amorphous In-Ga-Zn oxide (In:Ga:Zn = 2:1:3), In atom (bonded to 6 O; 2.81 Å from the defect) at interstitial H (charge +1; as a hydroxyl; nearest metals Zn at 2.4 Å, Zn at 2.4 Å, In at 2.7 Å, In at 2.8 Å and In at 2.8 Å) by r2SCAN (remark: not checked against measurements; a learned potential made the glass; without the cell's charged background, about 0.2 eV higher per unit of positive charge; with the core hole its sign may differ) => In 1s binding energy shift without final-state effects, relative to the In average in the defect-free film -0.24 eV, initial-state chemical shift of the In 1s XPS binding energy from the same atom's defect-free value 0.00 eV
β-Ga2O3 (C2/m) with Si on 8.33% of the Ga sites (3.2×10²¹ cm⁻³), periodic array of neutral dopants, site beside 4 O, at the undoped r2SCAN lattice, no spin-orbit coupling by LAK on r2SCAN geometries (remark: not checked against measurements) => ε<sub>F</sub> − ε<sub>c</sub> 1.836 eV
bare β-Si3N4(0001), C atom (in C5H7O2; bonded to O and 2 C, and to N of the surface; one of 2 alike) of reacted acetylacetone (enol) (split into C5H7O2 (on N and Si) and H (on N)), coverage 0.67 per nm² by PBEsol ΔSCF on r2SCAN+rVV10 geometries (remark: not checked against measurements; the surface is metastable, as it has a lower form; other products may be lower) => C 1s XPS chemical shift with respect to the C atom of gaseous acetylacetone that is bonded to O and 2 C and lies 1.25, 1.43 and 1.50 Å from its non-hydrogen neighbours 0.35 eV
amorphous In-Ga-O with In:Ga = 1:2, Ga atom (bonded to 5 O; 3.72 Å from the defect) at an O vacancy holding one H (charge -1; as H on metal; the missing O was bonded to 2 In and 1 Ga; nearest metals Ga at 1.5 Å, In at 2.0 Å, In at 2.4 Å, Ga at 3.0 Å and Ga at 3.4 Å) by HSE06 on r2SCAN geometries (remark: such values missed their lab check; a learned potential made the glass; metals trap two of the electrons, and in HSE06 such forms are almost never as stable as charge +1) => ⁷¹Ga quadrupole coupling C_Q (eQV_zz/h) 21.9 MHz
amorphous SiO2 with 4.1 OH per nm², carrying the product of O-H* + RuCpEt(CO)2 → O-Ru(C5H5)(CO)2* + C2H6, reaction Ru(C5H5)(CO)2* + H2 → RuH(C5H5)(CO)2* + H* (with that H on an atom that held the fragment, and then RuC7H6O2 leaves to the gas), 1.45 nm² surface unit cell, gas-phase pressure of 10 Pa by transition-state theory on HSE06-D3(BJ)//r2SCAN+rVV10 (remark: not checked against measurements; an upper limit; one patch of a glass that a learned potential made; the precursor's own reaction is doubtful; the slab has a lower form) => log10 of the site-normalised net rate (s⁻¹) at 150 °C, parallel reactions not considered -9.9, log10 of the site-normalised net rate (s⁻¹) at 250 °C, parallel reactions not considered -7.3, log10 of the site-normalised net rate (s⁻¹) at 350 °C, parallel reactions not considered -5.5, log10 of the site-normalised net rate (s⁻¹) at 450 °C, parallel reactions not considered -4.2
gas-phase reaction GeF4(py) → GeF4 + pyridine, py: pyridine by ωB97M-V//PBE0-D3(BJ) (remark: not checked against measurements) => ΔH<sub>diss</sub>(298 K) of the bond 77.1 kJ mol⁻¹, reaction Gibbs energy, Δ<sub>r</sub>G, at T = 298 K and p = 1 bar 34 kJ mol⁻¹, reaction Gibbs energy, Δ<sub>r</sub>G, at T = 500 K and p = 1 bar 3 kJ mol⁻¹, reaction Gibbs energy, Δ<sub>r</sub>G, at T = 700 K and p = 1 bar -28 kJ mol⁻¹
tetragonal barium titanate, C<sub>Ba</sub> defect by DD-RSH-CAM (remark: the perfect host is probably unstable at 0 K) => (0/2+) transition level above the valence band 3.92 eV, (0/2+) transition level below the conduction band 0.43 eV
reaction MoH(NH3)Cp2* → MoHCp2* + NH3* on Mo/N-terminated β-Mo2N(001) by rev-vdW-DF2 => TS Mo···N distance (bond cleavage) 3.46 angstrom, ν‡ (magnitude of the imaginary frequency, fixed slab) 78 cm-1, net Bader charge of the adsorbate at the transition state -1.66 e, zero-point energy contribution to the forward activation barrier -0.09 eV
interstitial O<sub>2</sub> in a-InGaZnO with In:Ga:Zn = 1:1:2, charge state 0, triplet O<sub>2</sub>, neither O atom bonded to a metal by r2SCAN (remark: a learned potential made the glass) => distance between the two bonded oxygen atoms 1.207 angstrom, harmonic frequency of the defect's highest localized mode with the host clamped 1554 cm-1, average net Bader charge on that O -0.07 e
bare C54-TiSi<sub>2</sub>(001) slab, reaction [CH3O]* + Hf(NMe2)4 → NMe2* + [CH3O]Hf(NMe2)3 (Hf(NMe2)4 = tetrakis(dimethylamido)hafnium) at a full inhibitor layer of trimethoxy(propyl)silane (bound by Si(nPr)(OMe)3 → SiC5H13O2* + CH3O*; 1.3 per nm²), A = 1.57 nm² per cell by optB88-vdW//r2SCAN+rVV10 (remark: not checked against measurements; the separated products may be too high; the slab has a lower form) => energy of the separated products relative to the separated reactants 0.37 eV
Si (silicon), F<sub>i</sub>–Pt<sub>Si</sub> pair, charge -1, C1 but nearly Cs symmetry, atom: the defect's F, with 1 Si as neighbours by r2SCAN (remark: further local modes may be missing) => on-site force constant along the stiffest axis (all other atoms fixed) 25.6 eV/Å², self-force constant along the middle principal axis with the rest of the lattice frozen 2.75 eV/Å², lowest eigenvalue of the single-atom Hessian (all other atoms frozen) 1.16 eV/Å²
InGaZnO<sub>4</sub> with an amorphous structure, O atom (bonded to 2 In, 1 Ga and 1 Zn; 2.72 Å from the defect) at an O vacancy holding two H (charge 0; as two H on metals; the missing O was bonded to 1 Ga and 3 Zn; nearest metals Zn at 1.7 Å, Zn at 1.9 Å, Zn at 2.5 Å, Ga at 3.1 Å and In at 3.4 Å) by HSE06 on r2SCAN geometries (remark: such values missed their lab check; a learned potential made the glass) => ¹⁷O quadrupolar coupling constant C_Q 2.30 MHz